First-principles data

[r2SCAN meta-GGA] CdAg2ZrS4 [I-4]: orientationally averaged effective hole mass (harmonic average) = 1.105 mₑ
[r2SCAN meta-GGA] ordered Ta0.5Nb0.5CoSi0.75Ge0.25 [I-42m, No. 121] (remark: doubtful): orientationally averaged effective hole mass (harmonic average) = 1.137 mₑ
[DFT-LDA] ordered Cd0.5Zn0.5Al2O4 [R3m, No. 160] (remark: doubtful): orientationally averaged effective hole mass (harmonic average) = 2.012 mₑ
[r2SCAN meta-GGA] CsAlTe2 [I4/mcm, No. 140]: orientationally averaged effective hole mass (harmonic average) = 0.615 mₑ